Simulation summary

Task: estimate the a collision-limit estimate on CCSD(T)//PBE0-D3(BJ) result for the gas-phase reaction MgCl(OMe) → MgCl + OMe (remark: not checked against measurements).
Answer: upper limit of log10 k∞ (k∞ in s⁻¹) at 200 °C -26.0, upper limit of log10 k∞ (k∞ in s⁻¹) at 300 °C -18.3 and upper limit of log10 k∞ (k∞ in s⁻¹) at 400 °C -12.9

Task: estimate the PBEsol ΔSCF on r2SCAN+rVV10 geometries result for an N atom (bonded to 2 C and Hf, and to 2 Mo of the surface) of intact adsorbed Hf(NMe2)4 on Mo(110), with half a layer of O in threefold hollows (2×1) (coverage 0.89 per nm²) (remark: its lab check passed, but had no case like this; partly dissociated, with a bond stretched by over 18%; at best metastable, as a reacted form is lower).
Answer: nitrogen 1s electron binding energy below the Fermi level after calibration against a single experimental peak 398.62 eV

Task: estimate the ωB97M-V/SMD//B3LYP-D4 with 12 explicit outer waters and a learned potential's vibrations result for the aqueous conversion of [NbO(O2)2(OH)]²⁻ (pentagonal pyramidal, singlet, ligand bound by 4 O) to [NbO(O2)2(OH)(H2O)]²⁻ (pentagonal bipyramidal, singlet, ligand bound by 4 O) (balanced by liquid water; ligand, in any protonation state: peroxide) (remark: not checked against measurements; unsure by about 10 kJ/mol).
Answer: ΔG° at 25 °C 20.0 kJ mol⁻¹

Task: estimate the scalar-relativistic LDA result for an isolated pair of neutral Nb and In atoms (lowest electronic state found, classical scattering by the repulsive part of the potential, by centre-of-mass energy) (remark: not checked against measurements).
Answer: momentum-transfer cross section at 100 eV 5.17 Å², momentum-transfer cross section at 300 eV 3.25 Å², momentum-transfer cross section at 1000 eV 1.84 Å² and momentum-transfer cross section at 3000 eV 0.992 Å²

Task: estimate the r²SCAN result for a Si dangling bond with three O back bonds near the interface of SiO2 on 4H-SiC{0001} polar faces (4.6 Å into the amorphous SiO2 from interface 1, the Si face, (0001), of 4H-SiC against SiO2, total charge 0, reaction: Si-F + H2O → Si-OH + HF) (remark: one path at one site in one model; not checked against measurements).
Answer: ΔE = E_final − E_initial 0.42 eV

Task: estimate the rev-vdW-DF2//r2SCAN+rVV10 result for tetrakis(dimethylamido)hafnium adsorbed on a full inhibitor layer of methoxytrimethylsilane (bound by SiMe3(OMe) → SiC4H11O* + ½ H2; 2.5 per nm²), less one molecule per cell, on pristine Ru(0001) (1.57 nm² surface unit cell) (remark: not checked against measurements).
Answer: energy of molecular adsorption, with negative values meaning bound -0.93 eV

Task: estimate the r2SCAN with semicore states result for a Zn atom (bonded to 4 O at 1.90 to 2.03 Å) in amorphous phase of In-Ga-Zn-O with 1:1:2 cation stoichiometry (defect-free, melt-quenched sample 4) (remark: such values missed their lab check; a learned potential made the glass; the sign means little, as η is near 1).
Answer: ⁶⁷Zn C_Q -18.3 MHz

Q: What does ωB97M-V//r2SCAN+rVV10 give for the reaction O-H* + Ru(tmm)(CO)3 → O-Ru(CO)3(tmm·H)* (Ru(tmm)(CO)3 = tricarbonyl(trimethylenemethane)ruthenium) at a full inhibitor layer of butanal (bound by butanal + H* → C4H9O*; 3.0 per nm²), less one molecule per cell, on hydroxylated m-ZrO2(-111) surface (4.5 bridging OH/nm²) (1.33 nm² surface unit cell) (remark: not checked against measurements; from a constrained structure, not a true saddle; the true top may be higher)?
A: The energy of the transition state with respect to the separated reactants is 0.29 eV, the ΔE‡ (from the adsorbed state) is 1.36 eV and the change in transition-state energy on inhibition, inhibited minus uninhibited, most favourable site on each surface is -0.16 eV.

Task: estimate the HSE result for polar orthorhombic ZrO2 (space group 29) with cation-site Gd at 18.8% and compensating O vacancies on 4.69% of the O sublattice (cell and ions relaxed to zero stress, single Zr26Gd6O61 SQS cell, single-domain state, 1 along the long axis, 3 along P measured from the fluorite phase) (remark: not checked against measurements; the polar phase is strongly distorted; a more distorted form of the stress-free polar phase is lower; linear only in small strains).
Answer: piezoelectric modulus d31 0.6 pm/V, piezoelectric modulus d32 -1.2 pm/V, piezoelectric modulus d15 2.0 pm/V and piezoelectric modulus d24 11.1 pm/V

Q: What does ωB97M-V//ωB97X-D3(BJ) give for the gas-phase dissociation SnH2(NCMe)⁺ → SnH(NCMe)⁺ + H (NCMe: acetonitrile) (remark: not checked against measurements)?
A: The 0 K dissociation energy is 1.52 eV.

Task: estimate the HSE06 on r2SCAN geometries (VASP) result for substitutional B on the Si site at the I3 (T2) (0001) stacking fault in silicon (Si) (No. 194) (charge state -1, relative to its bulk site) (remark: not checked against measurements).
Answer: E_seg (hexagonal stacking, 1.2 Å from the fault midplane) -0.012 eV, segregation energy in a cubic-stacked layer 2.0 Å from the fault centre -0.041 eV and segregation energy in a cubic-stacked layer 4.3 Å from the fault centre -0.041 eV

Task: estimate the r2SCAN-D4//ωB97X-D3(BJ) result for the gas-phase electron-impact dissociative ionization e + CHBr2 → CHBr⁺ + Br + 2e (remark: not checked against measurements).
Answer: thermochemical onset at 0 K 12.09 eV

Task: estimate the HSE06 on r2SCAN geometries result for a single Na atom inserted into an amorphous SiN:H network with 20 at.% H (charge q = +1, average of all cells) (remark: not checked against measurements; the glass is a bond-switching model; the guest binds to a flaw of the glass in some cells).
Answer: energy barrier to migrate 10 Å from the most stable site 1.26 eV

Task: estimate the r2SCAN ΔSCF result for a Ti atom (bonded to 1 F at 1.98 Å and 5 N at 1.99 to 2.13 Å; bonded to the added F; 0.4 Å into the electrode from the electrode's outer plane) at F on O's site (1.6 Å into the monoclinic HfO2(010) from the electrode's outer plane) in a stack of monoclinic HfO2(010) sandwiched between TiN(001) electrodes with an excess of 7.5 O atoms/nm² (remark: atoms' shifts narrowly missed their lab check; one small model of the interface).
Answer: defect-induced shift in the Ti 2p binding energy of the same atom -0.26 eV

Task: estimate the r2SCAN-D4//ωB97X-D3(BJ) result for the gas-phase dissociative ionization e⁻ + GaMe(NiPr2) → GaMe⁺ + NiPr2 + 2 e⁻ (remark: not checked against measurements).
Answer: thermochemical onset at 0 K 9.22 eV

Q: What does RPBE//rev-vdW-DF2 give for Mo(NH)F3 adsorbed on the Mo/N-terminated (001) surface of β-Mo2N (remark: the same calculation in rev-vdW-DF2 missed its lab check)?
A: The formation energy relative to Mo(s), HF(g), NH3(g) and H2(g) is -3.25 eV.